First-principles data

DFT (r2SCAN) gives an O atom (bonded to 2 In and 2 Zn; to 2 In and 1 Zn without the defect; 3.15 Å from the defect) at an O vacancy holding one H (charge -1; as H on metal; the missing O was bonded to 2 In and 2 Zn; nearest metals In at 1.7 Å, Zn at 1.9 Å, Zn at 2.0 Å, Zn at 2.6 Å and Zn at 3.3 Å) in amorphous In-Ga-Zn oxide (In:Ga:Zn = 1:1:2) (remark: such values missed their lab check; a learned potential made the glass; it may ionize in a larger cell; metals trap two of the electrons, and in HSE06 such forms are almost never as stable as charge +1; includes a lasting rearrangement of the glass) a ¹⁷O NMR quadrupolar coupling parameter C_Q of -3.17 MHz and an electric field gradient asymmetry parameter of 0.68.
DFT (r2SCAN) predicts that an O atom (bonded to 2 In and 2 Zn; 2.52 Å from the defect) at an O vacancy (charge +2; the missing O was bonded to 3 In and 1 Zn; nearest metals In at 2.4 Å, In at 2.5 Å, In at 2.6 Å, Zn at 2.8 Å and In at 3.5 Å) in amorphous In-Ga-Zn oxide (In:Ga:Zn = 3:1:2) (remark: such values missed their lab check; a learned potential made the glass) has a ¹⁷O NMR quadrupolar coupling parameter C_Q of -2.45 MHz and an electric field gradient asymmetry parameter of 0.35.
HSE06 on r2SCAN geometries predicts that an O atom (bonded to 3 In and 1 Ga; 2.68 Å from the defect) at interstitial H (charge -1; as H on metal; nearest metals Ga at 1.8 Å, In at 2.0 Å, In at 2.7 Å, In at 3.0 Å and Ga at 3.0 Å) in amorphous indium gallium zinc oxide with an atomic ratio of In:Ga:Zn = 2:2:1 (remark: such values missed their lab check; a learned potential made the glass; usually not the lowest form at this charge) has a ¹⁷O NMR quadrupolar coupling parameter C_Q of 3.58 MHz.
HSE06 on r2SCAN geometries predicts that an O atom (bonded to 1 Ga and 3 Zn; 2.94 Å from the defect) at interstitial H (charge +1; as a hydroxyl; nearest metals Zn at 2.4 Å, Zn at 2.5 Å, Ga at 2.6 Å, In at 2.8 Å and Zn at 2.8 Å) in a-InGaZnO4 obtained at a quenching rate of 270 K ps⁻¹ (remark: such values missed their lab check; a learned potential made the glass; includes a lasting rearrangement of the glass) has a ¹⁷O NMR quadrupolar coupling parameter C_Q of -3.67 MHz.
DFT (r2SCAN) gives an O atom (bonded to 2 In and 2 Zn; 2.85 Å from the defect) at an O vacancy (charge +2; the missing O was bonded to 1 In and 3 Zn; nearest metals In at 2.1 Å, Zn at 2.3 Å, Zn at 2.7 Å, Zn at 3.1 Å and Zn at 3.2 Å) in amorphous indium-zinc oxide (1:3 In:Zn) (remark: such values missed their lab check; a learned potential made the glass) a ¹⁷O NMR quadrupolar coupling parameter C_Q of -3.23 MHz and an electric field gradient asymmetry parameter of 0.37.
HSE06 on r2SCAN geometries gives an O atom (bonded to 2 In and 2 Ga; 3.03 Å from the defect) at interstitial H (charge +1; as a hydroxyl; nearest metals In at 2.7 Å, In at 2.8 Å, In at 2.9 Å, In at 2.9 Å and In at 3.0 Å) in amorphous indium gallium zinc oxide with an atomic ratio of In:Ga:Zn = 2:3:1 (remark: such values missed their lab check; a learned potential made the glass) a ¹⁷O NMR quadrupolar coupling parameter C_Q of 4.25 MHz.
HSE06 on r2SCAN geometries predicts that an O atom (neighbours Ga at 1.85 Å (which has 4 O), In at 2.04 Å (5 O), In at 2.22 Å (5 O); 2.87 Å from the defect) at an O vacancy (charge +2; the missing O was bonded to 3 In; nearest metals In at 2.3 Å, In at 2.5 Å, In at 3.0 Å, In at 3.2 Å and In at 3.5 Å) in amorphous indium gallium zinc oxide with an atomic ratio of In:Ga:Zn = 10:1:1 (remark: such values missed their lab check; a learned potential made the glass) has a ¹⁷O NMR quadrupolar coupling parameter C_Q of 5.93 MHz and an electric field gradient asymmetry parameter of 0.42.
DFT (r2SCAN) predicts that an O atom (bonded to 2 In and 1 Ga; 3.97 Å from the defect) at interstitial H (charge -1; as H on metal; nearest metals In at 1.9 Å, In at 2.3 Å, In at 2.7 Å, In at 3.2 Å and Ga at 3.4 Å) in amorphous In-Ga oxide (In:Ga = 1:1) (remark: such values missed their lab check; a learned potential made the glass; usually not the lowest form at this charge) has a ¹⁷O NMR quadrupolar coupling parameter C_Q of 5.36 MHz and an electric field gradient asymmetry parameter of 0.54.
HSE06 on r2SCAN geometries gives an O atom (bonded to 3 In and 1 Zn; 3.09 Å from the defect) at an O vacancy (charge 0; the missing O was bonded to 3 In and 1 Zn; nearest metals Zn at 1.9 Å, In at 2.1 Å, In at 2.2 Å, In at 2.7 Å and Zn at 3.3 Å) in amorphous indium-zinc oxide (1:1 In:Zn) (remark: such values missed their lab check; a learned potential made the glass; the structure isn't a minimum in HSE06; it may ionize in a larger cell) a ¹⁷O NMR quadrupolar coupling parameter C_Q of 3.86 MHz.
DFT (r2SCAN) predicts that an O atom (bonded to 4 Zn at 1.92 to 2.06 Å) (the lower in coupling of 2 such) in amorphous In-Zn oxide (In:Zn = 1:5) (defect-free, quenched sample 1) (remark: such values missed their lab check; a learned potential made the glass) has a ¹⁷O NMR quadrupolar coupling parameter C_Q of -1.99 MHz and an electric field gradient asymmetry parameter of 0.78.
DFT (r2SCAN) predicts that an O atom (bonded to 2 Ga and 2 Zn; 3.36 Å from the defect) at an O vacancy (charge 0; the missing O was bonded to 3 Ga; nearest metals Ga at 1.5 Å, Ga at 1.9 Å, Ga at 2.5 Å, Ga at 3.1 Å and Ga at 3.5 Å) in amorphous gallium-zinc oxide (5:1 Ga:Zn) (remark: such values missed their lab check; a learned potential made the glass) has a ¹⁷O NMR quadrupolar coupling parameter C_Q of -3.75 MHz and an electric field gradient asymmetry parameter of 0.51.
LAK on r2SCAN geometries predicts that an O atom (bonded to 1 In and 2 Ga; 3.12 Å from the defect) at interstitial H (charge -1; as a hydroxyl; nearest metals Ga at 2.5 Å, Ga at 2.5 Å, Ga at 2.7 Å, Ga at 3.0 Å and Ga at 3.1 Å) in amorphous indium-gallium oxide (1:5 In:Ga) (remark: such values missed their lab check; a learned potential made the glass; metals trap two of the electrons, and in HSE06 such forms are almost never as stable as charge +1; includes a lasting rearrangement of the glass; the sign means little, as η is near 1) has a ¹⁷O NMR quadrupolar coupling parameter C_Q of 4.91 MHz.